First-principles data

formula  symmetry  system  theory  remark  heat of solution at saturation [eV]  change of volume [Å³ per solute atom]
Co1 Sn1  No. 191  P at infinite dilution  DFT-r2SCAN  it replaces Sn  1.49  -10.7